First-principles data

When atomic Cu_ads on the (100) face of TiN in Fm-3m (unreconstructed, with the step along [010], on the vicinal (501) surface with terraces 10.5 Å wide, one Cu per 8.4 Å of step, with Cu in the terrace's middle, bonded to 1 Ti of the terrace) is calculated with PBEsol, the vertical distance above the unrelaxed terrace plane is 2.44 Å and the shortest Cu-Ti interatomic distance is 2.44 Å.
When adsorbed atomic I on the (0001) surface of Ru in P63/mmc (unreconstructed, with the A step (close-packed, with a square microfacet), on the vicinal (01-19) surface with terraces 10.5 Å wide on average, between A and B steps in turn, one I per 8.1 Å of step, with I in the terrace's middle, in an fcc hollow, bonded to 3 Ru of the terrace) is calculated with PBEsol, the vertical distance above the unrelaxed terrace plane is 2.13 Å and the shortest I-Ru interatomic distance is 2.68 Å.